Simulation summary

formula  symmetry  case  functional  mean size of an atom's magnetic moment [μB]  largest size of an atom's magnetic moment [μB]
cobalt  No. 194  randomly distributed C interstitials, 3.1 defects per 100 lattice sites, initialized ferromagnetically  LDA on PBEsol geometries  1.41  1.59